Computed values

formula  space group  theory  remark  computed band gap [eV]  experiment
skutterudite cobalt triarsenide  No. 204  DFT-HSE06  -  0.62  band gap = 0.18 eV (skutterudite, polycrystal, hot-pressed, thermal gap from resistivity)
Sr₂SbCl  No. 141  HSEsol  -  1.36  -
Cu6Fe2SnS8  P-4m2  DFT-PBE  -  0.17  -
Tb2O2Te  I4/mmm  DFT-HSE06  4f levels left out  1.85  -
CsK₂RhF₆  No. 160  DFT-HSE06  -  4.67  -
Nb₂SiB  No. 166  DFT-PBE  -  0.00  -
Ba₂SrZrO₅  No. 44  DFT-HSE06  -  4.34  -
Ca₂BiH  No. 129  r2SCAN+rVV10  -  0.64  -
NiAs-type VP  P63/mmc  DFT-PBE  -  0.00  -
Hf(TeO₃)F₂  No. 2  DFT-HSE06  -  5.48  -
BaGa2O4  I-4  DFT-HSE06  -  4.95  -
double perovskite Cs₂NaBiBr₆  -  DD-RSH-CAM with spin-orbit coupling  -  4.39  -